Formula, Space group, Method, Remark, Formation energy [eV per atom], experimental value
TiGeO4, Cmmm, r2SCAN, doubtful: it includes the strain energy of another functional's geometry, -2.54, -
Li6SbBi, P-6m2, LDA, doubtful: it includes the strain energy of another functional's geometry, -0.62, -
Rb4ZrPtBr12, P-3m1, PBE, -, -1.45, -
Rb2PbCdI6, P4/mmm, PET-MAD-S 1.6 (machine-learned potential), -, -1.23, -
K5LiS6, Amm2, r2SCAN, doubtful: it includes the strain energy of another functional's geometry, -1.06, -
Ag2TaNbO6, R-3, PW91, doubtful: it includes the strain energy of another functional's geometry, -2.00, -
LiLaHfTiO6, F-43m, SevenNet-l3i5 (machine-learned potential), -, -3.06, -
Na2ScBiSb, P4/nmm, PET-OMat-S (machine-learned potential), -, -0.14, -
ZrTiPt2Si4, Pm, PET-MAD-S 1.6 (machine-learned potential), -, -0.66, -
CoNi, P4/nmm, PET-OMat-S (machine-learned potential), -, 0.00, -
GaVC2, P3m1, PET-OMat-S (machine-learned potential), -, 0.40, -
CdCl2 (cadmium chloride), Fm-3m, LDA, -, -1.31, CdCl2 (R-3m): formation enthalpy = -391.5 kJ/mol (298 K)